{"compound": "La₄PtNi₂Pd", "space_group": "Pmm2", "method": "r2SCAN", "density [g/cm³]": 8.360, "mean distance to the nearest neighbour [Å]": 2.956, "lattice constant a [Å]": 3.945, "lattice constant b [Å]": 4.468, "lattice constant c [Å]": 10.98, "mean distance from Pd to its 9 nearest neighbours [Å]": 3.024}
{"compound": "Hf₃TaS₂Te₃Se₃", "space_group": "Pm", "method": "r2SCAN+D3(BJ)", "density [g/cm³]": 7.494, "mean distance to the nearest neighbour [Å]": 2.636, "lattice constant a [Å]": 8.894, "lattice constant b [Å]": 3.711, "lattice constant c [Å]": 9.401, "β of the conventional cell [°]": 90.40}
{"compound": "In₃GaAs₄", "space_group": "Amm2", "method": "HSE06", "density [g/cm³]": 5.190, "mean distance to the nearest neighbour [Å]": 2.560, "lattice constant a [Å]": 4.245, "lattice constant b [Å]": 10.48, "lattice constant c [Å]": 10.27, "mean distance from In to its 4 nearest neighbours [Å]": 2.637}
{"compound": "Mn₃CrCo₄Ge₄", "space_group": "C2/m", "method": "r2SCAN", "density [g/cm³]": 8.086, "mean distance to the nearest neighbour [Å]": 2.448, "lattice constant a [Å]": 12.78, "lattice constant b [Å]": 4.055, "lattice constant c [Å]": 7.034, "β of the conventional cell [°]": 123.2}
{"compound": "CsRbFeH4", "space_group": "I-4m2", "method": "r2SCAN", "density [g/cm³]": 2.883, "mean distance to the nearest neighbour [Å]": 2.036, "lattice constant a [Å]": 6.362, "lattice constant c [Å]": 7.919, "mean distance from Cs to its 8 nearest neighbours [Å]": 3.061, "mean distance from Rb to its 8 nearest neighbours [Å]": 3.061}
{"compound": "Sc4Sb4SeS3", "space_group": "I4mm", "method": "r2SCAN", "density [g/cm³]": 5.257, "mean distance to the nearest neighbour [Å]": 2.674, "lattice constant a [Å]": 5.670, "lattice constant c [Å]": 16.55, "mean distance from S to its 5 nearest neighbours [Å]": 2.828, "mean distance from Se to its 5 nearest neighbours [Å]": 2.847}
{"compound": "Co2NiPtCu6", "space_group": "Pm", "method": "r2SCAN", "density [g/cm³]": 10.64, "mean distance to the nearest neighbour [Å]": 2.511, "lattice constant a [Å]": 4.348, "lattice constant b [Å]": 2.570, "lattice constant c [Å]": 10.59, "β of the conventional cell [°]": 96.94}
{"compound": "Ca₄Au₃Bi", "space_group": "R-3m", "method": "r2SCAN", "density [g/cm³]": 7.667, "mean distance to the nearest neighbour [Å]": 3.092, "lattice constant a [Å]": 5.098, "lattice constant c [Å]": 27.72, "mean distance from Au to its 8 nearest neighbours [Å]": 3.171}
{"compound": "MnPd₃Pt₂", "space_group": "C2", "method": "r2SCAN", "remark": "not the ground state", "density [g/cm³]": 14.11, "mean distance to the nearest neighbour [Å]": 2.755, "lattice constant a [Å]": 4.775, "lattice constant b [Å]": 8.326, "lattice constant c [Å]": 4.794, "β of the conventional cell [°]": 109.3}
{"compound": "Sc₆As₂Se₃S", "space_group": "C2", "method": "r2SCAN", "density [g/cm³]": 4.766, "mean distance to the nearest neighbour [Å]": 2.655, "lattice constant a [Å]": 6.642, "lattice constant b [Å]": 11.52, "lattice constant c [Å]": 6.646, "β of the conventional cell [°]": 109.4}
{"compound": "Mg₃CdS₃Se", "space_group": "Pmmm", "method": "r2SCAN", "density [g/cm³]": 3.938, "mean distance to the nearest neighbour [Å]": 2.639, "lattice constant a [Å]": 3.770, "lattice constant b [Å]": 5.344, "lattice constant c [Å]": 7.544, "mean distance from Cd to its 6 nearest neighbours [Å]": 2.696}
{"compound": "Cs4MgAsP", "space_group": "R3m", "method": "HSE06", "density [g/cm³]": 3.291, "mean distance to the nearest neighbour [Å]": 3.130, "lattice constant a [Å]": 6.336, "lattice constant c [Å]": 28.81, "mean distance from As to its nearest neighbour [Å]": 2.463, "mean distance from P to its nearest neighbour [Å]": 2.376}